DFT results

Compound & Functional & Energy from the start [eV] \\
\hline
Si: silicon with 2 Cu and 1 Si added, structure c70948 & PBEsol & -0.36 \\